DFT results

Calculations on GaAl4PSb4(100) (Imm2) (slab thickness = 4.3 Å) with PET-MAD-S 1.6 (machine-learned potential) yield an E_surf of 0.53 J m⁻².
Calculations on Nb5Co (P4/mmm) with PBEsol+DMFT yield a largest screened d-shell local moment in the paramagnetic phase of 0.389 μB, a largest instantaneous d-shell magnetic moment of 1.754 μB and a quasiparticle mass enhancement of 1.234.
Calculations on the (010) surface of Li3SbNi2O6 (C2/m) (4.5 Å film) with mTASK yield a maximum site-projected spin moment of 1.688 μB.
With HSE, we obtain for TaMo3C2N2(11-20) (P-6m2) (slab thickness = 7.2 Å) an E_vac − E_F of 3.96 eV.